First-principles data

parallel bilayer of CdBr2 on InSe in AbbA AbC stacking, bottom-up stacking notation, uppercase anions, strained into a commensurate 1×1 cell
functional: optB86b-vdW
remark: not checked against measurements; sensitive to the choice of valence shells
energy relative to AbbA BcA stacking: 75.16 meV per unit cell
interlayer spacing between the facing atomic planes: 3.794 Å

aqueous cleavage of the Si-C bond of Si(OH)3-C≡CH (a cluster model of a low-k film, as made or after a plasma) by F⁻, 3 additional explicit water molecules, 1 M etchant, associative pathway, not the lowest path found
functional: PBE0-D3(BJ)/SMD//B3LYP-D4
remark: this method missed its lab check
Gibbs energy barrier at 25 °C (largest rise from the reactants or any minimum reached first): 58.7 kJ/mol

bare Cu(111), reaction [C6H4N3]* + Ru(EtCp)2 → EtCp* + [C6H4N3]Ru(EtCp)* (Ru(EtCp)2 = bis(ethylcyclopentadienyl)ruthenium) at a full inhibitor layer of benzotriazole (bound by benzotriazole → C6H4N3* + ½ H2; 4.7 per nm²), 1.48 nm² cell
functional: r2SCAN+rVV10
remark: not checked against measurements; a surface atom is drawn up, over an unknown barrier; from a constrained structure, not a true saddle
transition-state energy (relative to the separated reactants): 5.88 eV
activation barrier (from the adsorbed state): 6.50 eV

SiH(NMe2)3 adsorbed on amorphous SiO2 with 4.1 Si-CH3 per nm², molecular adsorbate, areal density 0.69 nm⁻²
functional: r2SCAN+rVV10
remark: one small patch, and a learned potential made the glass
deformation energy of the surface: 0.01 eV
deformation energy of the adsorbate: 0.02 eV
interaction energy of the deformed adsorbate and surface: -0.69 eV
nonlocal dispersion term of the adsorption energy: -0.48 eV

IrO2 (P42/mnm), Ru migration by the interstitial mechanism
functional: r²SCAN
Bader charge of Ru (at the transition state): 1.18 e
magnetic moment of Ru (at the transition state): 0.18 μB
relaxation volume (at the transition state): 13.4 Å³
shortest Ru-O distance (at the transition state): 1.99 Å
shortest Ru-Ir distance (at the transition state): 2.45 Å

stack of SiO2 on the polar faces of 4H-SiC (model 2), interface 1, the Si face, (0001), of 4H-SiC against SiO2
functional: r²SCAN
remark: one small model of the interface; the same calculation in HSE06 missed its lab check
valence band offset (VBM of 4H-SiC less that of amorphous SiO2): 1.83 eV
conduction band offset (CBM of amorphous SiO2 less that of 4H-SiC): 1.93 eV

single gas-phase pair of neutral S and V atoms, lowest state identified, negative values mean the vanadium end is negative
functional: scalar-relativistic r2SCAN
dipole moment (0.2 Å apart): -1.31 D
dipole moment (0.25 Å apart): -0.78 D
dipole moment (0.3 Å apart): 1.72 D
dipole moment (0.35 Å apart): 1.57 D
dipole moment (0.4 Å apart): 1.87 D
dipole moment (0.45 Å apart): 4.95 D

elementary step CH₂CHCHC* + * → CHCHCHC* + H* on CoSi₂(111) with Si termination
functional: harmonic transition-state theory on r2SCAN+rVV10//rev-vdW-DF2
remark: the same calculation in rev-vdW-DF2 missed its lab check on barriers
log10 of the forward rate constant in s⁻¹ (200 °C): 9.4
log10 of the forward rate constant in s⁻¹ (300 °C): 10.0
log10 of the forward rate constant in s⁻¹ (400 °C): 10.4
log10 of the backward rate constant in s⁻¹ (300 °C, per site at unit coverages): 7.2